First-principles data

crystal, case, functional, remark, result
two-atom system of uncharged I and Re in free space, "lowest-energy state found, with respect to the isolated atoms", scalar-relativistic Hartree-Fock, "not checked against measurements; lacks spin-orbit coupling, which matters here", interaction potential at an internuclear distance of 1.2 Å 142.5 eV; interaction potential at an internuclear distance of 1.3 Å 97.00 eV; interaction potential at an internuclear distance of 1.4 Å 65.83 eV; interaction potential at an internuclear distance of 1.5 Å 44.14 eV; interaction potential at an internuclear distance of 1.6 Å 29.26 eV; interaction potential at an internuclear distance of 1.8 Å 12.44 eV
a bilayer of MoSSe (S-Mo-Se from the bottom) on WSe2 in AbA BcB stacking, "sites lettered from the bottom, anions in capitals, strained to a common lattice", optB86b-vdW, not checked against measurements; sensitive to the choice of valence shells, interlayer spacing d (between the facing atomic planes) 3.059 Å